Computed values

crystal & case & method & remark & result \\
\hline
amorphous 1:1:4 indium-gallium-zinc oxide & Zn atom (bonded to 4 O at 1.91 to 2.05 Å), defect-free, quenched sample 5 & HSE06 on r2SCAN geometries & such values missed their lab check; a learned potential made the glass & ⁶⁷Zn NMR quadrupolar coupling parameter C_Q -17.6 MHz \\
a-In-Zn-O (cation ratio In:Zn = 1:5) & Zn atom (bonded to 4 O; 3.72 Å from the defect) at an O vacancy (charge 0; the missing O was bonded to 1 In and 3 Zn; nearest metals Zn at 1.7 Å, In at 1.8 Å, Zn at 2.1 Å, Zn at 2.2 Å and Zn at 3.2 Å) & r2SCAN meta-GGA & such values missed their lab check; a learned potential made the glass; includes a lasting rearrangement of the glass & ⁶⁷Zn NMR quadrupolar coupling parameter C_Q 20.8 MHz; quadrupole asymmetry parameter η 0.37 \\
amorphous Ga-Zn oxide (Ga:Zn = 1:2) & Zn atom (bonded to 5 O; to 4 O without the defect; 3.22 Å from the defect) at an O vacancy (charge 0; the missing O was bonded to 2 Ga and 1 Zn; nearest metals Zn at 1.5 Å, Ga at 1.9 Å, Ga at 2.4 Å, Ga at 2.9 Å and Zn at 3.2 Å) & HSE06 on r2SCAN geometries & such values missed their lab check; a learned potential made the glass; includes a lasting rearrangement of the glass & ⁶⁷Zn NMR quadrupolar coupling parameter C_Q -8.9 MHz \\
amorphous Ga-Zn oxide (Ga:Zn = 2:1) & Zn atom (bonded to 4 O; to 3 O without the defect; 3.81 Å from the defect) at an O vacancy (charge 0; the missing O was bonded to 2 Ga and 1 Zn; nearest metals Ga at 1.5 Å, Ga at 1.6 Å, Zn at 3.3 Å, Ga at 3.3 Å and Ga at 3.5 Å) & HSE06 on r2SCAN geometries & such values missed their lab check; a learned potential made the glass & ⁶⁷Zn NMR quadrupolar coupling parameter C_Q 17.6 MHz \\
amorphous 1:1:2 indium-gallium-zinc oxide & Zn atom (bonded to 4 O at 1.92 to 2.10 Å), defect-free, quenched sample 7 & HSE06 on r2SCAN geometries & such values missed their lab check; a learned potential made the glass & ⁶⁷Zn NMR quadrupolar coupling parameter C_Q 19.7 MHz \\
amorphous 1:3:6 indium-gallium-zinc oxide & Zn atom (bonded to 5 O at 1.94 to 2.22 Å), defect-free, quenched sample 7 & HSE06 on r2SCAN geometries & such values missed their lab check; a learned potential made the glass & ⁶⁷Zn NMR quadrupolar coupling parameter C_Q -17.0 MHz \\
a-Ga-Zn-O (cation ratio Ga:Zn = 1:5) & Zn atom (bonded to 3 O; 3.48 Å from the defect) at an O vacancy (charge +2; the missing O was bonded to 2 Ga and 1 Zn; nearest metals Ga at 2.1 Å, Zn at 2.6 Å, Zn at 3.0 Å, Ga at 3.3 Å and Zn at 3.4 Å) & HSE06 on r2SCAN geometries & such values missed their lab check; a learned potential made the glass; the sign means little, as η is near 1 & ⁶⁷Zn NMR quadrupolar coupling parameter C_Q -40.9 MHz \\
amorphous 1:4:1 indium-gallium-zinc oxide & Zn atom (bonded to 5 O; 3.36 Å from the defect) at interstitial H (charge +1; as a hydroxyl; nearest metals Ga at 2.4 Å, Zn at 2.5 Å, In at 2.6 Å, In at 2.8 Å and Zn at 3.4 Å) & HSE06 on r2SCAN geometries & such values missed their lab check; a learned potential made the glass & ⁶⁷Zn NMR quadrupolar coupling parameter C_Q 26.2 MHz \\
a-In-Zn-O (cation ratio In:Zn = 1:2) & Zn atom (bonded to 4 O at 1.96 to 2.02 Å), defect-free, quenched sample 6 & HSE06 on r2SCAN geometries & such values missed their lab check; a learned potential made the glass & ⁶⁷Zn NMR quadrupolar coupling parameter C_Q 27.8 MHz \\
a-Ga-Zn-O (cation ratio Ga:Zn = 1:1) & Zn atom (bonded to 4 O; 3.24 Å from the defect) at an O vacancy holding one H (charge -1; as H on metal; the missing O was bonded to 2 Ga and 2 Zn; nearest metals Ga at 1.7 Å, Zn at 2.1 Å, Ga at 2.3 Å, Zn at 2.4 Å and Zn at 2.8 Å) & LAK on r2SCAN geometries & such values missed their lab check; a learned potential made the glass; it may ionize in a larger cell; metals trap two of the electrons; the sign means little, as η is near 1 & ⁶⁷Zn NMR quadrupolar coupling parameter C_Q -11.6 MHz \\
a-In-Zn-O (cation ratio In:Zn = 1:3) & Zn atom (bonded to 4 O; 3.51 Å from the defect) at an O vacancy (charge +2; the missing O was bonded to 4 Zn; nearest metals Zn at 2.2 Å, Zn at 2.4 Å, Zn at 2.5 Å, Zn at 2.8 Å and Zn at 3.5 Å) & r2SCAN meta-GGA & such values missed their lab check; a learned potential made the glass & ⁶⁷Zn NMR quadrupolar coupling parameter C_Q -15.2 MHz; quadrupole asymmetry parameter η 0.23 \\
amorphous 2:1:3 indium-gallium-zinc oxide & Zn atom (bonded to 4 O at 1.91 to 1.97 Å), defect-free, quenched sample 4 & r2SCAN meta-GGA & such values missed their lab check; a learned potential made the glass & ⁶⁷Zn NMR quadrupolar coupling parameter C_Q -20.5 MHz; quadrupole asymmetry parameter η 0.60 \\
amorphous In-Zn oxide (In:Zn = 1:1) & Zn atom (bonded to 4 O at 1.94 to 2.02 Å), defect-free, quenched sample 6 & HSE06 on r2SCAN geometries & such values missed their lab check; a learned potential made the glass & ⁶⁷Zn NMR quadrupolar coupling parameter C_Q 19.4 MHz \\
amorphous 2:1:2 indium-gallium-zinc oxide & Zn atom (bonded to 4 O; 3.23 Å from the defect) at an O vacancy (charge +2; the missing O was bonded to 2 In and 1 Zn; nearest metals In at 2.3 Å, Zn at 2.6 Å, Zn at 2.8 Å, In at 2.9 Å and Zn at 3.2 Å) & HSE06 on r2SCAN geometries & such values missed their lab check; a learned potential made the glass & ⁶⁷Zn NMR quadrupolar coupling parameter C_Q -20.6 MHz \\
amorphous InGaZnO$_4$ cooled from the melt at 3 K/ps & Zn atom (bonded to 4 O; 3.00 Å from the defect) at interstitial H (charge -1; as H on metal; nearest metals Zn at 1.6 Å, Ga at 1.7 Å, Zn at 3.0 Å, Ga at 3.2 Å and In at 3.3 Å) & LAK on r2SCAN geometries & such values missed their lab check; a learned potential made the glass; usually not the lowest form at this charge & ⁶⁷Zn NMR quadrupolar coupling parameter C_Q 27.1 MHz \\
a-In-Zn-O (cation ratio In:Zn = 2:1) & Zn atom (bonded to 4 O; 3.88 Å from the defect) at interstitial H (charge -1; as H on metal; nearest metals In at 1.9 Å, In at 2.0 Å, In at 2.2 Å, In at 3.0 Å and Zn at 3.3 Å) & HSE06 on r2SCAN geometries & such values missed their lab check; a learned potential made the glass; usually not the lowest form at this charge; includes a lasting rearrangement of the glass & ⁶⁷Zn NMR quadrupolar coupling parameter C_Q 32.7 MHz \\